| Compound | Symmetry | System | Theory | DOS within ~0.2 eV of E_F [states/eV per atom] |
|---|---|---|---|---|
| MgSnTe₂ | R-3m | at 0.5 GPa | DFT-HSE06 | 0.011 |